Calculated properties

| Crystal | Symmetry | Theory | Remark | Result |
|---|---|---|---|---|
| rhombohedral lead hafnium titanium oxide (Pb2HfTiO6) | R3 | r2SCAN with independent particles and HSE06's gap, at 589 nm | - | optical birefringence at λ = 589 nm (provided ħω is below the direct bandgap) 0.080; sub-direct-gap refractive index n(589 nm) 2.06 |
| tetragonal Li3Nd2BiTe2O12 | I41/acd | HSE | 4f levels left out | calculated direct gap E_g^dir 4.54 eV |